{"formula": "Ti4CN3", "sg": "#166", "case": "-1.5% (0001) biaxial strain", "xc": "PBEsol", "strain perpendicular to the (0001) plane [%]": 0.940}
{"formula": "Ti6GaAs", "sg": "#187", "case": "+2% (0001) biaxial strain", "xc": "PBEsol", "strain perpendicular to the (0001) plane [%]": -1.374}
{"formula": "InGaPSb", "sg": "P3m1", "case": "-2% biaxial strain in the (0001) plane", "xc": "PBE", "strain perpendicular to the (0001) plane [%]": 1.035}
{"formula": "ordered In0.5Ga0.5Sb", "sg": "#156", "case": "-1% (0001) biaxial strain", "xc": "PBE", "strain perpendicular to the (0001) plane [%]": 0.462}
{"formula": "ZrTaNbVC4", "sg": "#160", "case": "+2% (0001) biaxial strain", "xc": "PBEsol", "strain perpendicular to the (0001) plane [%]": -1.398}
{"formula": "Co6Cu", "sg": "#166", "case": "+2% (0001) biaxial strain", "xc": "PBEsol", "strain perpendicular to the (0001) plane [%]": -1.109}
{"formula": "Fe3SnSi", "sg": "#160", "case": "-1% (0001) biaxial strain", "xc": "PBE", "strain perpendicular to the (0001) plane [%]": 0.491}
{"formula": "BaSb2O6", "sg": "P-31m", "case": "+1.6% biaxial strain in the (0001) plane", "xc": "PBEsol", "strain perpendicular to the (0001) plane [%]": -1.539}
{"formula": "Ge2Y2Te5", "sg": "#164", "case": "+0.75% (0001) biaxial strain", "xc": "rVV10", "strain perpendicular to the (0001) plane [%]": -0.565}
{"formula": "beta-In2Se3", "sg": "R-3m", "case": "+1.5% biaxial strain in the (0001) plane", "xc": "PBE+D3(BJ)", "strain perpendicular to the (0001) plane [%]": -1.611}
{"formula": "Mo2SeTe3", "sg": "P3m1", "case": "+1.5% biaxial strain in the (0001) plane", "xc": "rev-vdW-DF2", "strain perpendicular to the (0001) plane [%]": -0.731}
{"formula": "rhombohedral graphite (C)", "sg": "R-3m", "case": "-1% biaxial strain in the (0001) plane", "xc": "r2SCAN+rVV10", "strain perpendicular to the (0001) plane [%]": -0.247}
{"formula": "ordered Ge0.25Si0.75", "sg": "#160", "case": "+4.5% (0001) biaxial strain", "xc": "PBE", "strain perpendicular to the (0001) plane [%]": -1.570}
{"formula": "Fe5NiO8", "sg": "R-3m", "case": "-0.5% biaxial strain in the (0001) plane", "xc": "PBE", "remark": "not the ground state", "strain perpendicular to the (0001) plane [%]": 0.408}
{"formula": "CaV2As2", "sg": "#164", "case": "-0.75% (0001) biaxial strain", "xc": "PBE", "strain perpendicular to the (0001) plane [%]": 0.484}
{"formula": "InGa3TeSe3", "sg": "P3m1", "case": "+2% biaxial strain in the (0001) plane", "xc": "PBE+D3(BJ)", "strain perpendicular to the (0001) plane [%]": -1.669}
{"formula": "ordered Mg0.25Cd0.5Zn0.25S", "sg": "#156", "case": "+0.5% (0001) biaxial strain", "xc": "PBEsol", "strain perpendicular to the (0001) plane [%]": -0.402}
{"formula": "hafnium orthosilicate", "sg": "#166", "case": "-0.75% (0001) biaxial strain", "xc": "PBE", "strain perpendicular to the (0001) plane [%]": 0.895}
{"formula": "Sn4Si4C5Ge3", "sg": "P3m1", "case": "+2.4% biaxial strain in the (0001) plane", "xc": "rev-vdW-DF2", "strain perpendicular to the (0001) plane [%]": -0.403}
{"formula": "zirconium monocarbide", "sg": "#186", "case": "-3% (0001) biaxial strain", "xc": "PBEsol", "strain perpendicular to the (0001) plane [%]": 4.659}
{"formula": "TaMoSSe3", "sg": "P3m1", "case": "-0.5% biaxial strain in the (0001) plane", "xc": "PBE+D3(BJ)", "strain perpendicular to the (0001) plane [%]": 0.135}
{"formula": "Nb7Ni6", "sg": "#166", "case": "+3% (0001) biaxial strain", "xc": "PBE", "strain perpendicular to the (0001) plane [%]": -2.289}
{"formula": "InAlZnO4", "sg": "R3m", "case": "+1% biaxial strain in the (0001) plane", "xc": "PBE", "strain perpendicular to the (0001) plane [%]": -0.872}
{"formula": "AlCu", "sg": "#166", "case": "-1% (0001) biaxial strain", "xc": "PBEsol", "strain perpendicular to the (0001) plane [%]": 0.466}
{"formula": "Co2Al5", "sg": "#194", "case": "+0.8% (0001) biaxial strain", "xc": "PBEsol", "strain perpendicular to the (0001) plane [%]": -0.379}
{"formula": "NaGdSSe", "sg": "#160", "case": "-3% (0001) biaxial strain", "xc": "PBEsol", "strain perpendicular to the (0001) plane [%]": 2.425}
{"formula": "CaMn2As2", "sg": "#164", "case": "+2% (0001) biaxial strain", "xc": "PBE", "strain perpendicular to the (0001) plane [%]": -1.026}
{"formula": "1T-hafnium diselenide", "sg": "#164", "case": "+2% (0001) biaxial strain", "xc": "PBE+D3(BJ)", "strain perpendicular to the (0001) plane [%]": -0.826}
{"formula": "HfZrTiN3", "sg": "#156", "case": "+1.2% (0001) biaxial strain", "xc": "r²SCAN", "strain perpendicular to the (0001) plane [%]": -0.939}
{"formula": "Bi3Te2Se", "sg": "#156", "case": "-1.6% (0001) biaxial strain", "xc": "PBE+D3(BJ)", "strain perpendicular to the (0001) plane [%]": 1.832}
{"formula": "Hf2NbMoN4", "sg": "P3m1", "case": "-0.8% biaxial strain in the (0001) plane", "xc": "PBE", "strain perpendicular to the (0001) plane [%]": 0.474}
{"formula": "ScZnAlO4", "sg": "#160", "case": "-0.75% (0001) biaxial strain", "xc": "LDA", "strain perpendicular to the (0001) plane [%]": 0.647}